Computed values

ordered CdSe1.5S0.5 (P21, No. 4), temperature: 600, bands: hse06, carriers: holes, doping: 19; phonons at Γ and the response to a field (r2SCAN+rVV10); total (electronic + ionic) dielectric constant passed to AMSET 15.0; ħω_po 19 meV
Mg3MnO4 (Cmmm), temperature: 300; Boltzmann equation in r2SCAN+U (remark: without scattering by spins); average lattice thermal conductivity at room temperature from the Boltzmann transport equation with r2SCAN+U 19.38 W/(m·K); smallest principal value of the r2SCAN+U lattice thermal conductivity tensor at room temperature 17 W/(m·K); κ_lat anisotropy ratio (max/min) at room temperature from BTE calculations using r2SCAN with a Hubbard U correction 1.30